Computed values

gaseous ReBr2, name: rhenium dibromide by binary-encounter-Bethe (BEB) theory on G0W0 levels//ωB97X-D3(BJ) (remark: not checked against measurements) => electron-impact ionization rate coefficient (Maxwellian electrons, kT = 2 eV) 5.9e-16 m³/s, electron-impact ionization rate coefficient (Maxwellian electrons, kT = 3 eV) 4.6e-15 m³/s, electron-impact ionization rate coefficient (Maxwellian electrons, kT = 5 eV) 2.7e-14 m³/s, electron-impact ionization rate coefficient (Maxwellian electrons, kT = 10 eV) 1.2e-13 m³/s
gaseous GaFCl2, name: dichlorofluorogallium by binary-encounter-Bethe (BEB) theory on G0W0 levels//ωB97X-D3(BJ) (remark: not checked against measurements) => electron-impact ionization rate coefficient (Maxwellian electrons, kT = 2 eV) 1e-16 m³/s, electron-impact ionization rate coefficient (Maxwellian electrons, kT = 3 eV) 1.2e-15 m³/s, electron-impact ionization rate coefficient (Maxwellian electrons, kT = 5 eV) 9.9e-15 m³/s, electron-impact ionization rate coefficient (Maxwellian electrons, kT = 10 eV) 5.9e-14 m³/s
gaseous BH2(NMe2), name: (dimethylamino)borane by binary-encounter-Bethe (BEB) theory on G0W0 levels//ωB97X-D3(BJ) (remark: not checked against measurements) => electron-impact ionization rate coefficient (Maxwellian electrons, kT = 2 eV) 1.9e-16 m³/s, electron-impact ionization rate coefficient (Maxwellian electrons, kT = 3 eV) 1.8e-15 m³/s, electron-impact ionization rate coefficient (Maxwellian electrons, kT = 5 eV) 1.3e-14 m³/s, electron-impact ionization rate coefficient (Maxwellian electrons, kT = 10 eV) 7.1e-14 m³/s
gaseous MoCl5(thf), name: pentachloro(tetrahydrofuran)molybdenum by binary-encounter-Bethe (BEB) theory on G0W0 levels//ωB97X-D3(BJ) (remark: not checked against measurements) => electron-impact ionization rate coefficient (Maxwellian electrons, kT = 2 eV) 8.1e-16 m³/s, electron-impact ionization rate coefficient (Maxwellian electrons, kT = 3 eV) 7.1e-15 m³/s, electron-impact ionization rate coefficient (Maxwellian electrons, kT = 5 eV) 4.8e-14 m³/s, electron-impact ionization rate coefficient (Maxwellian electrons, kT = 10 eV) 2.5e-13 m³/s